First-principles data

We ran r²SCAN on Hg3Zn2Se5 (Cm) (+1% uniaxial strain along [100]) and found that its average volume per atom is 26.7 A^3/atom. We ran PET-OMAD-S (machine-learned potential) on MgZrPd2 (Cmmm) and found that its average volume per atom is 17.1 A^3/atom.